DFT results

LiSrSb (010) surface (space group Pnma, #62), 9.5 Å film by PET-OMAD-S (machine-learned potential) → surface energy γ 0.7 J/m2
1T-PtTe₂, neutral tellurium-on-platinum antisite, 27-atom cell, Te-rich by r²SCAN (remark: doubtful) → formation energy 1.0 eV
ordered MoS₀.₇₅Se₁.₂₅ (space group Pm, #6) by LDA → hole effective mass (harmonic mean over directions) 0.931 m_0
CuAgI₂ (space group P4̄m2, #115) by MACE-MPA-0 (machine-learned potential) (remark: doubtful: the cell and its end members may not have kept one structure) → enthalpy of mixing ΔH_mix from the F4̄3m end members CuI and AgI 7.866 meV atom⁻¹